According to r²SCAN, LaY7Sc2 in #71 has a number of 5d electrons per lanthanum atom in filled states of 2.6, a centre of gravity of the occupied La 5d states with respect to the Fermi energy of -0.98 eV, a number of 4f electrons per lanthanum atom in filled states of 0.1, a centre of gravity of the occupied La 4f states with respect to the Fermi energy of -0.45 eV, a number of 4d electrons per yttrium atom in filled states of 2.1 and a centre of gravity of the occupied Y 4d states with respect to the Fermi energy of -0.84 eV.
At the r2SCAN+rVV10 level, In3Ga2Bi4 in C2/m shows a number of 5s electrons per indium atom in filled states of 1.5, a centre of gravity of the occupied In 5s states with respect to the Fermi energy of -4.55 eV, a number of 5p electrons per indium atom in filled states of 1.5, a number of 4s electrons per gallium atom in filled states of 1.3, a centre of gravity of the occupied Ga 4s states with respect to the Fermi energy of -5.63 eV and a number of 4p electrons per gallium atom in filled states of 1.9.
At the r²SCAN level, Ag7Zn2GaSn2 in #65 shows a number of 4p electrons per gallium atom in filled states of 2.5, a centre of gravity of the occupied Ga 4p states with respect to the Fermi energy of -3.24 eV, a number of 5s electrons per tin atom in filled states of 1.7, a centre of gravity of the occupied Sn 5s states with respect to the Fermi energy of -7.43 eV, a number of 5p electrons per tin atom in filled states of 3.3 and a centre of gravity of the occupied Sn 5p states with respect to the Fermi energy of -3.23 eV.
At the r²SCAN level, Ca2MgTeO6 in #12 shows a number of 5s electrons per tellurium atom in filled states of 0.6, a band center ε_5s − E_VBM of occupied Te states of -8.95 eV, a number of 5p electrons per tellurium atom in filled states of 1.2, a band center ε_5p − E_VBM of occupied Te states of -5.10 eV, a number of 2p electrons per oxygen atom in filled states of 5.2 and a band center ε_2p − E_VBM of occupied O states of -2.01 eV.
According to r²SCAN, LaAg2Ga2 in #129 has a number of 4s electrons per gallium atom in filled states of 1.3, a centre of gravity of the occupied Ga 4s states with respect to the Fermi energy of -6.29 eV, a number of 4p electrons per gallium atom in filled states of 2.4 and a centre of gravity of the occupied Ga 4p states with respect to the Fermi energy of -2.37 eV.
According to r2SCAN+U, Mn5V(PO4)6 in #1 has a number of 3d electrons per manganese atom in filled states of 4.9, a band center ε_3d − E_VBM of occupied Mn states of -3.30 eV, a number of 3d electrons per vanadium atom in filled states of 2.9, a band center ε_3d − E_VBM of occupied V states of -3.55 eV, a number of 3p electrons per phosphorus atom in filled states of 1.0 and a band center ε_3p − E_VBM of occupied P states of -5.92 eV.
According to r²SCAN, Fr3InGa8 in #119 has a number of 4p electrons per gallium atom in filled states of 2.1 and a band center ε_4p − E_VBM of occupied Ga states of -2.91 eV.
At the r²SCAN level, AmTa4O11 in P6322 shows a number of 6d electrons per americium atom in filled states of 0.9, a centre of gravity of the occupied Am 6d states with respect to the Fermi energy of -6.68 eV, a number of 5f electrons per americium atom in filled states of 6.7, a centre of gravity of the occupied Am 5f states with respect to the Fermi energy of -0.47 eV, a number of 5d electrons per tantalum atom in filled states of 2.3 and a centre of gravity of the occupied Ta 5d states with respect to the Fermi energy of -7.62 eV.
According to r²SCAN, Mg4In3 in #176 has a number of 5s electrons per indium atom in filled states of 1.5, a centre of gravity of the occupied In 5s states with respect to the Fermi energy of -5.27 eV, a number of 5p electrons per indium atom in filled states of 2.7 and a centre of gravity of the occupied In 5p states with respect to the Fermi energy of -3.08 eV.
According to r²SCAN, MnNi3Pt12 in #123 has a number of 3d electrons per manganese atom in filled states of 5.4, a centre of gravity of the occupied Mn 3d states with respect to the Fermi energy of -3.07 eV, a number of 3d electrons per nickel atom in filled states of 8.7, a centre of gravity of the occupied Ni 3d states with respect to the Fermi energy of -1.98 eV, a number of 5d electrons per platinum atom in filled states of 9.0 and a centre of gravity of the occupied Pt 5d states with respect to the Fermi energy of -3.61 eV.
At the r²SCAN level, CoAu3Al6 in P3m1 shows a number of 3d electrons per cobalt atom in filled states of 8.1, a centre of gravity of the occupied Co 3d states with respect to the Fermi energy of -1.98 eV, a number of 5d electrons per gold atom in filled states of 9.5, a centre of gravity of the occupied Au 5d states with respect to the Fermi energy of -6.59 eV, a number of 3p electrons per aluminum atom in filled states of 2.3 and a centre of gravity of the occupied Al 3p states with respect to the Fermi energy of -4.50 eV.
According to r²SCAN, Ce8TiS17 in C2/m has a number of 5d electrons per cerium atom in filled states of 2.0, a number of 4f electrons per cerium atom in filled states of 1.0, a band center ε_4f − E_VBM of occupied Ce states of -1.24 eV, a number of 3d electrons per titanium atom in filled states of 2.6, a number of 3p electrons per sulfur atom in filled states of 4.5 and a band center ε_3p − E_VBM of occupied S states of -2.59 eV.
According to r²SCAN, NaZn13 in #226 has a number of 3d electrons per zinc atom in filled states of 10 and a centre of gravity of the occupied Zn 3d states with respect to the Fermi energy of -7.77 eV.
At the r²SCAN level, SmIr2Si2 in #139 shows a number of 5d electrons per samarium atom in filled states of 2.3, a centre of gravity of the occupied Sm 5d states with respect to the Fermi energy of -3.20 eV, a number of 5d electrons per iridium atom in filled states of 8.1, a centre of gravity of the occupied Ir 5d states with respect to the Fermi energy of -3.81 eV, a number of 3p electrons per silicon atom in filled states of 2.8 and a centre of gravity of the occupied Si 3p states with respect to the Fermi energy of -4.55 eV.
At the r²SCAN level, Li2ZnGe in P63/mmc shows a number of 3d electrons per zinc atom in filled states of 10, a centre of gravity of the occupied Zn 3d states with respect to the Fermi energy of -7.75 eV, a number of 4s electrons per germanium atom in filled states of 1.6, a centre of gravity of the occupied Ge 4s states with respect to the Fermi energy of -8.89 eV, a number of 4p electrons per germanium atom in filled states of 4.3 and a centre of gravity of the occupied Ge 4p states with respect to the Fermi energy of -2.56 eV.
At the r²SCAN level, WTeS in #216 shows a number of 5d electrons per tungsten atom in filled states of 5.0, a centre of gravity of the occupied W 5d states with respect to the Fermi energy of -3.09 eV, a number of 5s electrons per tellurium atom in filled states of 1.8, a centre of gravity of the occupied Te 5s states with respect to the Fermi energy of -11.29 eV, a number of 5p electrons per tellurium atom in filled states of 4.2 and a centre of gravity of the occupied Te 5p states with respect to the Fermi energy of -2.82 eV.
At the r²SCAN level, YPd7Au4 in #2 shows a number of 4d electrons per yttrium atom in filled states of 1.9, a centre of gravity of the occupied Y 4d states with respect to the Fermi energy of -3.23 eV, a number of 4d electrons per palladium atom in filled states of 9.4, a centre of gravity of the occupied Pd 4d states with respect to the Fermi energy of -2.34 eV, a number of 5d electrons per gold atom in filled states of 9.7 and a centre of gravity of the occupied Au 5d states with respect to the Fermi energy of -4.21 eV.
According to r2SCAN+rVV10, K2Hg3Ge2Te8 in #5 has a number of 4p electrons per germanium atom in filled states of 2.5, a number of 5s electrons per tellurium atom in filled states of 1.8, a band center ε_5s − E_VBM of occupied Te states of -10.82 eV, a number of 5p electrons per tellurium atom in filled states of 4.6 and a band center ε_5p − E_VBM of occupied Te states of -2.13 eV.
According to r²SCAN, BaHfIr in #129 has a number of 5p electrons per barium atom in filled states of 6.0, a centre of gravity of the occupied Ba 5p states with respect to the Fermi energy of -14.33 eV, a number of 5d electrons per hafnium atom in filled states of 3.0, a centre of gravity of the occupied Hf 5d states with respect to the Fermi energy of -2.82 eV, a number of 5d electrons per iridium atom in filled states of 8.2 and a centre of gravity of the occupied Ir 5d states with respect to the Fermi energy of -3.04 eV.
According to r2SCAN+U+rVV10, RbMnSbCl6 in #149 has a number of 5p electrons per antimony atom in filled states of 1.9, a number of 3p electrons per chlorine atom in filled states of 5.6 and a band center ε_3p − E_VBM of occupied Cl states of -2.34 eV.
According to r²SCAN, ZrIrGe in #62 has a number of 4p electrons per germanium atom in filled states of 3.0 and a centre of gravity of the occupied Ge 4p states with respect to the Fermi energy of -4.12 eV.
At the r2SCAN+U level, Ag2NiScF7 in #44 shows a number of 4d electrons per silver atom in filled states of 10, a band center ε_4d − E_VBM of occupied Ag states of -0.89 eV, a number of 3d electrons per nickel atom in filled states of 8.1, a band center ε_3d − E_VBM of occupied Ni states of -2.33 eV, a number of 3d electrons per scandium atom in filled states of 1.0 and a band center ε_3d − E_VBM of occupied Sc states of -4.84 eV.
According to r²SCAN, AuInSn in Pnma has a number of 5s electrons per tin atom in filled states of 1.6, a centre of gravity of the occupied Sn 5s states with respect to the Fermi energy of -7.14 eV, a number of 5p electrons per tin atom in filled states of 2.5 and a centre of gravity of the occupied Sn 5p states with respect to the Fermi energy of -3.58 eV.
At the r²SCAN level, Yb2SnGe2 in P4/mbm shows a number of 5p electrons per tin atom in filled states of 2.4, a centre of gravity of the occupied Sn 5p states with respect to the Fermi energy of -2.99 eV, a number of 4s electrons per germanium atom in filled states of 1.3, a centre of gravity of the occupied Ge 4s states with respect to the Fermi energy of -8.58 eV, a number of 4p electrons per germanium atom in filled states of 2.8 and a centre of gravity of the occupied Ge 4p states with respect to the Fermi energy of -2.78 eV.